First-principles data

When Zr3Ni2 (P4/mbm) is calculated with DFT (r2SCAN), the spectral width of the hyperbolic regime is 0.00 eV and the interband ε2 averaged over 800–2500 nm is 57.
When SrAu4Sn (C2/m) is calculated with DFT (r2SCAN), the spectral width of the hyperbolic regime is 0.00 eV and the interband ε2 averaged over 800–2500 nm is 48.
When Ba2Pd3CuSb4 (P-4m2) is calculated with DFT (r2SCAN), the spectral width of the hyperbolic regime is 0.00 eV and the interband ε2 averaged over 800–2500 nm is 26.
We ran DFT (r2SCAN) on Y2AgAl (P4/mmm) and found that its spectral width of the hyperbolic regime is 0.00 eV and its interband ε2 averaged over 800–2500 nm is 25.